Computed values

1. zinc-blende GaAs, niobium-for-gallium substitution (Nb_Ga), +1 charge state with 1 unpaired e⁻: r²SCAN (remark: sensitive to a small gap between the defect's levels) smallest eigenvalue of the on-site force-constant matrix of Nb 13.7 eV/Å², on-site force constant of Nb along the intermediate principal axis 13.7 eV/Å², Nb self-force constant along the stiffest principal axis 15.4 eV/Å²